First-principles data

Formula & Symmetry & Case & Theory & Density of states within about 0.4 eV of the Fermi level [states/eV per atom] \\
\hline
AuInTe2 & R3m & Si substituting for In, 14.3% Si & PBE+D3(BJ) & 0.233 \\